Simulation summary

With r2SCAN+SOC, we obtain for the (100) surface of CsLi2Sb (Pmmn) (14.3 Å film) an electron affinity of 2.1 eV. Calculations on the (100) surface of tetragonal MgTl₂SiTe₄ (I4̄2m) (slab thickness = 4.2 Å) with r2SCAN+SOC yield a computed direct band gap of 0.971 eV. Calculations on monoclinic SrSnS₂ (Cm) with DFT (r2SCAN) yield a computed E_gap of 0.7 eV. With DFT (PBEsol), we obtain for monoclinic BaAgSbSe₃ (P2₁/m) a me* of 0.26 mₑ. Calculations on the (11-20) surface of Fe5Co (P-3m1) (5.9 Å film) with vdW-DF2 yield a net spin moment of 2.4 μB/atom. Calculations on a (112̄0) surface slab of MoRuGe (thickness ≈ 8 Å, indices referred to the ordered cell, Co substituted for the outermost Ru) with DFT (r2SCAN) yield a work function of 4.7 eV. With DFT (r2SCAN), we obtain for monoclinic ordered Hg₀.₂₅Mg₀.₆₂₅Cd₀.₁₂₅Te (Pm) a me* of 0.11 mₑ. With DFT (PBEsol), we obtain for SrIr2CuGa4 (R-3m) a bulk modulus K of 90 GPa. Calculations on Nb_Zr (site 3 of 3) in tetragonal ordered Zr₀.₆₂₅Ti₀.₃₇₅N (P4/mmm) (dopant: Nb, 20%) with SOGGA yield a DOS near EF (about ±0.4 eV) of 0.386 states/eV per atom. With DFT (r2SCAN), we obtain for a (001) film of Ir2Rh (about 11 Å thick, with Au for the outermost Rh) a work function of 5.5 eV. With EAM (force field), we obtain for the (112̄0) surface of rhombohedral Ag₂Cu₄Al (R3m) (slab thickness = 4.1 Å) a γ_surf of 1.4 J/m^2. With HSE12, we obtain for tetragonal NbIrNiZn (I4̄m2) (remark: doubtful: the average over energy may be far from the value at the Fermi level itself, and can even change the other way) a DOS near EF (about ±0.4 eV) of 0.171 states/eV per atom.